Ag<sub>2</sub>ZnP<sub>2</sub>O<sub>7</sub> in P4<sub>2</sub>/mnm / r2SCAN / average atomic basin volume of silver from Bader analysis 19.5 Å³ / average atomic basin volume of zinc from Bader analysis 10.3 Å³ / average atomic basin volume of phosphorus from Bader analysis 2.9 Å³ / average atomic basin volume of oxygen from Bader analysis 14.5 Å³
CaCrRhP<sub>2</sub> in I-4m2 / r2SCAN / average atomic basin volume of calcium from Bader analysis 12.5 Å³ / average atomic basin volume of chromium from Bader analysis 11.4 Å³ / average atomic basin volume of rhodium from Bader analysis 18.1 Å³ / average atomic basin volume of phosphorus from Bader analysis 18.7 Å³
AcPd4Cd in F-43m / r2SCAN / average atomic basin volume of actinium from Bader analysis 22.2 Å³ / average atomic basin volume of palladium from Bader analysis 18.6 Å³ / average atomic basin volume of cadmium from Bader analysis 20.0 Å³
ScMgIr2 in P4/mmm / r2SCAN / average atomic basin volume of scandium from Bader analysis 9.2 Å³ / average atomic basin volume of magnesium from Bader analysis 4.9 Å³ / average atomic basin volume of iridium from Bader analysis 24.2 Å³
Nb6PdAu in Pm-3 / r2SCAN / average atomic basin volume of niobium from Bader analysis 16.2 Å³ / average atomic basin volume of palladium from Bader analysis 20.5 Å³ / average atomic basin volume of gold from Bader analysis 22.7 Å³
Ta<sub>4</sub>CrMn<sub>3</sub> in P4/mmm / r2SCAN / average atomic basin volume of tantalum from Bader analysis 14.9 Å³ / average atomic basin volume of chromium from Bader analysis 13.1 Å³ / average atomic basin volume of manganese from Bader analysis 13.8 Å³
rhombohedral Gd<sub>2</sub>Co<sub>17</sub> / r2SCAN / average atomic basin volume of gadolinium from Bader analysis 15.9 Å³ / average atomic basin volume of cobalt from Bader analysis 12.2 Å³
KTl2CrBr6 in R-3 / r2SCAN+U+rVV10 / average atomic basin volume of potassium from Bader analysis 21.0 Å³ / average atomic basin volume of thallium from Bader analysis 34.6 Å³ / average atomic basin volume of chromium from Bader analysis 10.1 Å³ / average atomic basin volume of bromine from Bader analysis 36.7 Å³
Y<sub>8</sub>C<sub>3</sub>S in R-3m / r2SCAN+rVV10 / average atomic basin volume of yttrium from Bader analysis 23.3 Å³ / average atomic basin volume of carbon from Bader analysis 21.8 Å³ / average atomic basin volume of sulfur from Bader analysis 26.9 Å³
Y3Mg2Sb3O14 in R-3m / r2SCAN / average atomic basin volume of yttrium from Bader analysis 12.5 Å³ / average atomic basin volume of magnesium from Bader analysis 5.1 Å³ / average atomic basin volume of antimony from Bader analysis 8.8 Å³ / average atomic basin volume of oxygen from Bader analysis 13.8 Å³
C<sub>11</sub>H<sub>15</sub>NO<sub>2</sub> in P2<sub>1</sub> / r2SCAN+rVV10 / average atomic basin volume of carbon from Bader analysis 9.0 Å³ / average atomic basin volume of hydrogen from Bader analysis 5.9 Å³ / average atomic basin volume of oxygen from Bader analysis 15.6 Å³ / average atomic basin volume of nitrogen from Bader analysis 14.3 Å³
PaCoGeH in P-6m2 / r2SCAN / average atomic basin volume of protactinium from Bader analysis 19.4 Å³ / average atomic basin volume of cobalt from Bader analysis 12.8 Å³ / average atomic basin volume of germanium from Bader analysis 18.4 Å³ / average atomic basin volume of hydrogen from Bader analysis 4.6 Å³
Sr3Ga2N4 in Pnna / r2SCAN / average atomic basin volume of strontium from Bader analysis 17.9 Å³ / average atomic basin volume of gallium from Bader analysis 10.4 Å³ / average atomic basin volume of nitrogen from Bader analysis 17.7 Å³
ordered Ba<sub>0.5</sub>Ca<sub>2.5</sub>Zn<sub>2</sub> in P4/mmm / r2SCAN / average atomic basin volume of barium from Bader analysis 46.1 Å³ / average atomic basin volume of calcium from Bader analysis 18.6 Å³ / average atomic basin volume of zinc from Bader analysis 36.8 Å³
NiRh6Pd in C2/m / r2SCAN / average atomic basin volume of nickel from Bader analysis 10.3 Å³ / average atomic basin volume of rhodium from Bader analysis 14.0 Å³ / average atomic basin volume of palladium from Bader analysis 13.8 Å³
KGa(CO<sub>3</sub>)<sub>2</sub> in R-3 / r2SCAN / average atomic basin volume of potassium from Bader analysis 19.4 Å³ / average atomic basin volume of gallium from Bader analysis 6.8 Å³ / average atomic basin volume of carbon from Bader analysis 3.2 Å³ / average atomic basin volume of oxygen from Bader analysis 14.2 Å³
ordered LaMg<sub>0.5</sub>Zn<sub>1.5</sub>Au<sub>2</sub> in P-4m2 / r2SCAN / average atomic basin volume of lanthanum from Bader analysis 23.0 Å³ / average atomic basin volume of magnesium from Bader analysis 6.8 Å³ / average atomic basin volume of gold from Bader analysis 28.0 Å³ / average atomic basin volume of zinc from Bader analysis 15.7 Å³
Zr<sub>6</sub>CON in P4<sub>2</sub>nm / r2SCAN / average atomic basin volume of zirconium from Bader analysis 18.2 Å³ / average atomic basin volume of carbon from Bader analysis 15.3 Å³ / average atomic basin volume of oxygen from Bader analysis 10.8 Å³ / average atomic basin volume of nitrogen from Bader analysis 12.5 Å³
Sc<sub>2</sub>CoZn in P4/mmm / r2SCAN / average atomic basin volume of scandium from Bader analysis 11.5 Å³ / average atomic basin volume of cobalt from Bader analysis 21.9 Å³ / average atomic basin volume of zinc from Bader analysis 23.5 Å³
Ba<sub>14</sub>Rh<sub>3</sub>Ag<sub>6</sub> in P3m1 / r2SCAN / average atomic basin volume of barium from Bader analysis 36.4 Å³ / average atomic basin volume of rhodium from Bader analysis 44.3 Å³ / average atomic basin volume of silver from Bader analysis 48.9 Å³
Y6Sb2PTe3 in C2/m / r2SCAN+rVV10 / average atomic basin volume of yttrium from Bader analysis 16.7 Å³ / average atomic basin volume of antimony from Bader analysis 40.7 Å³ / average atomic basin volume of phosphorus from Bader analysis 33.0 Å³ / average atomic basin volume of tellurium from Bader analysis 41.2 Å³
orthorhombic Ta<sub>2</sub>NiSe<sub>5</sub> / r2SCAN+rVV10 / average atomic basin volume of nickel from Bader analysis 12.2 Å³ / average atomic basin volume of tantalum from Bader analysis 13.0 Å³ / average atomic basin volume of selenium from Bader analysis 27.7 Å³
FeNi<sub>5</sub>Zn<sub>2</sub> in I4/mmm / r2SCAN / average atomic basin volume of iron from Bader analysis 10.2 Å³ / average atomic basin volume of nickel from Bader analysis 11.5 Å³ / average atomic basin volume of zinc from Bader analysis 11.2 Å³
Y<sub>4</sub>Ni<sub>2</sub>InSn<sub>4</sub> in C2/m / r2SCAN / average atomic basin volume of yttrium from Bader analysis 17.3 Å³ / average atomic basin volume of nickel from Bader analysis 17.5 Å³ / average atomic basin volume of indium from Bader analysis 31.7 Å³ / average atomic basin volume of tin from Bader analysis 29.6 Å³